Formula & Space group & Case & Theory & Remark & Vertical emission energy for radiative electron capture at charge state +4 [eV] & Vertical photoionisation energy for hole release from charge state +4 [eV] \\
\hline
o-hafnium oxide & Pca2₁, No. 29 & N at the O position, O site in a shell of 3 Hf, mean radius 2.10 Å, charge states +4 and +3 with net moments of 1 μB and 0 μB respectively & DFT-r2SCAN & it has rearranged away from the named sites; one charge is never the lowest (negative U); such energies were too low in their lab check & 3.42 & 1.52 \\